{"formula": "Zr2GeSb", "sg": "R-3m", "xc": "r2SCAN meta-GGA", "L* value": 75, "a* (CIELAB colour)": 1, "CIELAB yellow-blue coordinate b*": 3, "CIELAB chroma C*": 3}